formula & space group & system & experiment & theory & remark & result \\
\hline
A-type Nd$_2$O$_3$ & - & - & band gap = 4.4 eV & DFT-HSE06 & 4f levels left out & calculated energy gap 5.28 eV \\
TaRu$_2$ & Pnma & (1 0 3) face & - & r²SCAN+rVV10 & - & vacuum work function 4.36 eV \\
K$_2$NaCl$_3$ & P$\bar{3}$m1 & - & - & a photodiode's simulation (drift-diffusion, with HSE06's gap and AMSET on r²SCAN's bands) & - & quantum efficiency η at λ = 213 nm 0.00 % \\
Mg2Ge3O8 & P4332 & (110) surface & - & DFT-r2SCAN & - & γ$_{surf}$ 1.47 J m-2 \\
PbZrO$_4$ & P2/c & - & - & DFT-r2SCAN & - & net spin moment 0.00 Bohr magnetons per atom \\
Ir$_3$Pt & R$\bar{3}$m & - & - & vdW-DF3-opt2 & - & mass per unit volume 21.99 g/cm^3; E$_{hull}$ (compound itself excluded from the hull) 18 meV atom⁻¹; density of states at the Fermi energy 1.27 per eV per atom \\
thiospinel MnSc$_2$S$_4$ & - & - & density = 3.03 g/cm³ (spinel, X-ray density, X-ray diffraction) & DFT-r2SCAN & - & mass per unit volume 3.04 g/cm^3; E$_{hull}$ (compound itself excluded from the hull) -15 meV atom⁻¹; energy of cohesion 5.19 eV atom⁻¹ \\
MgS & F$\bar{4}$3m & - & - & r²SCAN+rVV10 & - & lattice thermal conductivity κ$_a$ at room temperature from r2SCAN BTE calculations 41.91 W/m·K; lattice contribution to the thermal conductivity along b at room temperature (Boltzmann transport, r2SCAN meta-GGA) 41.91 W/m·K; c-axis phonon thermal conductivity κ$_{ph}$ at room temperature (Boltzmann transport equation, r²SCAN meta-GGA) 41.91 W/m·K; phonon mean free path at 50% cumulative lattice thermal conductivity at room temperature (BTE, r2SCAN) 61.8 nm; isotopically pure average lattice thermal conductivity at room temperature (r2SCAN, BTE) 44.27 W/m·K; 4-phonon to total scattering rate ratio for heat-carrying modes (phonon BTE, r2SCAN, 300 K) 12.0 % \\
Fe$_{13}$Co$_3$ & P4/mmm & - & - & DFT-r2SCAN & - & shear elastic modulus 90 GPa; elastic modulus 233 GPa \\
Mn$_5$Al & Cmmm & - & - & r²SCAN, with independent particles & - & extinction coefficient k of the film at 365 nm 2.58; film refractive index at 365 nm 2.49 \\
BaAu10Pb & Pmmm & - & - & DFT-r2SCAN & - & bulk elastic modulus 101 GPa \\
Fe$_2$Co$_3$Al & P$\bar{3}$m1 & - & - & DFT-r2SCAN & - & maximum on-site magnetic moment 3.00 μ_B; magnetisation μ$_{0M}$ 1.70 T; magnitude of the spin polarization at the Fermi level 100 %; magnetic energy difference ΔE = E$_{other}$ − E$_{FM}$ (lowest-energy other order) 141 meV per magnetic atom \\